Calculated properties

We ran PBE on HfSi3O8 in C2 and found that its electron effective mass is 0.74 electron masses.
We ran PBEsol on InPOF5 in C2/m and found that its electron effective mass is 0.59 electron masses.